DFT results

Formula; Symmetry; Method; Calculated bandgap [eV]; measured
HgCd4Se5; R3m; HSE06+D3; 1.0; -
tetragonal SrBi₂Ta₂O₉; -; G0W0 with spin-orbit coupling; 3.3; SrBi2Ta2O9 (Cmc21): band gap 3.94 eV (photoconductivity)